Simulation summary

Fm-3m La(100) on I-42d CuGaSe2(101)
functional: r²SCAN+rVV10 with HSE06 band edges
remark: this method failed a lab check: a barrier's change between two metals on one substrate
n-type Schottky barrier height: 0.00519 eV
p-type Schottky barrier height: 1.36 eV

Au2O3(110)/Sb2S3(101) heterojunction
functional: r²SCAN+rVV10 with HSE06 band edges
ΔEv (Au2O3 relative to Sb2S3): -0.931 eV
ΔEc (Au2O3 relative to Sb2S3): -0.215 eV